First-principles data

Within DFT (PBEsol), Zn$_{3}$RhGa$_{2}$ [No. 71] (remark: without LO-TO splitting) is found to have a highest phonon wavenumber at q = 0 (without LO–TO splitting) of 298 cm^-1.